Simulation summary

An O atom (bonded to 1 In and 3 Zn; 2.73 Å from the defect) at an O vacancy (charge +2; the missing O was bonded to 4 Zn; nearest metals Zn at 2.5 Å, Zn at 2.6 Å, Zn at 2.6 Å, Zn at 2.9 Å and Zn at 3.0 Å) in amorphous In-Ga-Zn oxide (In:Ga:Zn = 5:1:6) was studied in LAK on r2SCAN geometries (remark: such values missed their lab check; a learned potential made the glass; the sign means little, as η is near 1), where its nuclear quadrupole coupling constant C_Q of ¹⁷O equals -2.51 MHz. An O atom (bonded to 1 Ga and 3 Zn; 3.89 Å from the defect) at an O vacancy with one H 2.5 Å away (charge -1; as H on metal; the missing O was bonded to 1 Ga and 2 Zn; the metals nearest to the vacant site are Zn at 1.3 Å, Ga at 1.7 Å, Ga at 2.8 Å, Zn at 2.9 Å and Zn at 3.4 Å) in amorphous InGaZnO_x (In/Ga/Zn molar ratio 1/3/6) was studied in HSE06 on r2SCAN geometries (remark: such values missed their lab check; a learned potential made the glass; metals trap two of the electrons, and in HSE06 such forms are almost never as stable as charge +1), where its nuclear quadrupole coupling constant C_Q of ¹⁷O equals 3.27 MHz. An O atom (bonded to 1 In and 3 Zn; 2.74 Å from the defect) at interstitial H (charge -1; as a hydroxyl; nearest metals Zn at 2.3 Å, Zn at 2.4 Å, In at 2.8 Å, Zn at 3.0 Å and In at 3.0 Å) in amorphous In-Zn oxide (In:Zn = 1:2) was studied in HSE06 on r2SCAN geometries (remark: such values missed their lab check; a learned potential made the glass; it may ionize in a larger cell; metals trap two of the electrons, and in HSE06 such forms are almost never as stable as charge +1), where its nuclear quadrupole coupling constant C_Q of ¹⁷O equals 2.88 MHz. Within r2SCAN, an O atom (neighbours Ga at 1.91 Å (which has 4 O), Zn at 2.05 Å (4 O), In at 2.27 Å (5 O), In at 2.32 Å (5 O); 2.73 Å from the defect) at an O vacancy (charge 0; the missing O was bonded to 3 In; nearest metals In at 1.7 Å, In at 1.9 Å, In at 2.0 Å, In at 3.6 Å and Zn at 3.7 Å) in amorphous In-Ga-Zn oxide (In:Ga:Zn = 3:1:1) (remark: such values missed their lab check; a learned potential made the glass) is found to have a nuclear quadrupole coupling constant C_Q of ¹⁷O of 3.62 MHz and a quadrupolar asymmetry parameter ηQ of 0.53. Within HSE06 on r2SCAN geometries, an O atom (bonded to 2 Ga and 1 Zn; 3.32 Å from the defect) at an O vacancy with one H 2.0 Å away (charge -1; as H on metal; the missing O was bonded to 1 In and 2 Ga; the metals nearest to the vacant site are In at 1.5 Å, Ga at 2.0 Å, Ga at 2.6 Å, Zn at 3.3 Å and Ga at 3.4 Å) in amorphous InGaZnO_x (In/Ga/Zn molar ratio 2/3/1) (remark: such values missed their lab check; a learned potential made the glass; it may ionize in a larger cell; metals trap two of the electrons, and in HSE06 such forms are almost never as stable as charge +1) is found to have a nuclear quadrupole coupling constant C_Q of ¹⁷O of 5.62 MHz. An O atom (bonded to 3 In at 2.06 to 2.20 Å) in a-InZnO (In:Zn = 5:1) (pristine, quenched model 3) was studied in HSE06 on r2SCAN geometries (remark: such values missed their lab check; a learned potential made the glass), where its nuclear quadrupole coupling constant C_Q of ¹⁷O equals 4.20 MHz. An O atom (bonded to 2 Ga and 1 Zn at 1.84 to 2.07 Å) in a-GaZnO (Ga:Zn = 1:1) (pristine, quenched model 7) was studied in r2SCAN (remark: such values missed their lab check; a learned potential made the glass), where its nuclear quadrupole coupling constant C_Q of ¹⁷O equals 5.01 MHz and its quadrupolar asymmetry parameter ηQ equals 0.75. An O atom (bonded to 2 In and 1 Ga; 2.83 Å from the defect) at an O vacancy (charge 0; the missing O was bonded to 3 Ga; nearest metals Ga at 1.5 Å, Ga at 1.6 Å, Ga at 2.6 Å, In at 3.1 Å and Ga at 3.4 Å) in a-InGaO (In:Ga = 1:2) was studied in LAK on r2SCAN geometries (remark: such values missed their lab check; a learned potential made the glass), where its nuclear quadrupole coupling constant C_Q of ¹⁷O equals 5.20 MHz. Within LAK on r2SCAN geometries, an O atom (bonded to 4 In; 3.17 Å from the defect) at interstitial H (charge +1; as a hydroxyl; nearest metals In at 2.7 Å, In at 2.7 Å, In at 2.8 Å, Ga at 3.1 Å and In at 3.5 Å) in a-InGaO (In:Ga = 3:1) (remark: such values missed their lab check; a learned potential made the glass; the sign means little, as η is near 1) is found to have a nuclear quadrupole coupling constant C_Q of ¹⁷O of 2.97 MHz. Within r2SCAN, an O atom (bonded to 1 Ga and 3 Zn; 2.80 Å from the defect) at an O vacancy (charge 0; the missing O was bonded to 1 Ga and 2 Zn; nearest metals Zn at 1.6 Å, Zn at 1.6 Å, Ga at 2.4 Å, Zn at 2.7 Å and Zn at 2.8 Å) in a-GaZnO (Ga:Zn = 1:5) (remark: such values missed their lab check; a learned potential made the glass) is found to have a nuclear quadrupole coupling constant C_Q of ¹⁷O of -2.82 MHz and a quadrupolar asymmetry parameter ηQ of 0.57. An O atom (bonded to 1 In, 1 Ga and 2 Zn; 3.21 Å from the defect) at an O vacancy (charge 0; the missing O was bonded to 1 Ga and 2 Zn; nearest metals Ga at 1.5 Å, Zn at 1.7 Å, Zn at 2.2 Å, Zn at 3.1 Å and Zn at 3.2 Å) in amorphous InGaZnO_x (In/Ga/Zn molar ratio 1/1/4) was studied in r2SCAN (remark: such values missed their lab check; a learned potential made the glass), where its nuclear quadrupole coupling constant C_Q of ¹⁷O equals -2.05 MHz and its quadrupolar asymmetry parameter ηQ equals 0.82. Within LAK on r2SCAN geometries, an O atom (bonded to 2 In and 2 Ga; 3.12 Å from the defect) at an O vacancy holding one H (charge -1; as H on metal; the missing O was bonded to 1 In, 1 Ga and 2 Zn; nearest metals Zn at 1.9 Å, Zn at 2.0 Å, Ga at 2.2 Å, In at 2.2 Å and Ga at 3.4 Å) in amorphous InGaZnO_x (In/Ga/Zn molar ratio 1/4/1) (remark: such values missed their lab check; a learned potential made the glass; metals trap two of the electrons, and in HSE06 such forms are almost never as stable as charge +1; includes a lasting rearrangement of the glass) is found to have a nuclear quadrupole coupling constant C_Q of ¹⁷O of 2.50 MHz. An O atom (bonded to 1 Ga and 3 Zn; 3.75 Å from the defect) at an O vacancy holding one H (charge -1; as H on metal; the missing O was bonded to 1 Ga and 3 Zn; nearest metals Zn at 1.8 Å, Zn at 1.9 Å, Ga at 2.3 Å, Zn at 2.4 Å and Zn at 3.3 Å) in amorphous Ga-Zn oxide (Ga:Zn = 1:2) was studied in r2SCAN (remark: such values missed their lab check; a learned potential made the glass; metals trap two of the electrons, and in HSE06 such forms are almost never as stable as charge +1; includes a lasting rearrangement of the glass), where its nuclear quadrupole coupling constant C_Q of ¹⁷O equals 2.71 MHz and its quadrupolar asymmetry parameter ηQ equals 0.62. An O atom (bonded to 2 In and 1 Zn; to 4 In without the defect; 3.01 Å from the defect) at interstitial H (charge -1; as H on metal; nearest metals In at 1.8 Å, In at 1.9 Å, In at 3.0 Å, In at 3.4 Å and Zn at 3.7 Å) in amorphous In-Zn oxide (In:Zn = 2:1) was studied in HSE06 on r2SCAN geometries (remark: such values missed their lab check; a learned potential made the glass; usually not the lowest form at this charge; includes a lasting rearrangement of the glass), where its nuclear quadrupole coupling constant C_Q of ¹⁷O equals 3.75 MHz. An O atom (bonded to 2 In and 1 Ga; 2.45 Å from the defect) at interstitial H (charge -1; as H on metal; nearest metals In at 1.9 Å, In at 2.3 Å, Ga at 3.0 Å, Ga at 3.1 Å and In at 3.2 Å) in amorphous In-Ga oxide (In:Ga = 2:1) was studied in HSE06 on r2SCAN geometries (remark: such values missed their lab check; a learned potential made the glass; usually not the lowest form at this charge), where its nuclear quadrupole coupling constant C_Q of ¹⁷O equals 5.79 MHz. Within HSE06 on r2SCAN geometries, an O atom (bonded to 2 Ga and 2 Zn at 1.84 to 2.10 Å) in a-GaZnO (Ga:Zn = 5:1) (pristine, quenched model 3) (remark: such values missed their lab check; a learned potential made the glass; the sign means little, as η is near 1) is found to have a nuclear quadrupole coupling constant C_Q of ¹⁷O of -3.55 MHz.